According to HSE06, SnPO3Cl3 (space group P-1, triclinic) has a calculated Eg of 4.8 eV.
At the HSE06 level, B6C2F12 (space group R-3, rhombohedral) shows a calculated Eg of 8.3 eV.
According to HSE06, Dy2MgS4 (space group I-42d) (remark: 4f levels left out) has a calculated Eg of 3.2 eV. In the lab, Dy2MgS4 (monoclinic) shows a band gap of 2.38 eV (single crystal).
At the r2SCAN+U level, FeAsO4 (space group I41md, tetragonal) shows a calculated Eg of 1.2 eV.
At the an optimally tuned hybrid with spin-orbit coupling level, Tl2TiO5 (space group Pnma, orthorhombic) shows a calculated Eg of 2.0 eV.
According to r2SCANh, PtTiO4 (space group Cmmm) has a calculated Eg of 1.0 eV.
At the r2SCAN+rVV10 level, Ag2Be2SnS5 (space group C2, monoclinic) shows a calculated Eg of 1.1 eV.
According to DD-r2SCANH with spin-orbit coupling, RbAgPdSe2 (space group P21/m, monoclinic) has a calculated Eg of 0.9 eV.
According to r2SCAN, Ag4GaVO6 (space group Pmn21) has a calculated Eg of 0.5 eV.
According to HSE06, MnRuO4 (space group I41md, tetragonal) has a calculated Eg of 1.2 eV.
According to r2SCAN, GeN (space group P21/m) has a calculated Eg of 0.0 eV.
According to r2SCAN, BaSnSb2S6 (space group P-1) has a calculated Eg of 1.5 eV.
At the r2SCAN+U level, Tl2NiGeO5 (space group P21/m) shows a calculated Eg of 0.3 eV.
At the HSE06 level, La5P3Te (space group C2/m, monoclinic) shows a calculated Eg of 0.0 eV.
At the r2SCAN level, NbCoOs (space group Imma, orthorhombic) shows a calculated Eg of 0.0 eV.
According to r2SCAN, HfMn (space group Pm-3m, cubic) has a calculated Eg of 0.0 eV.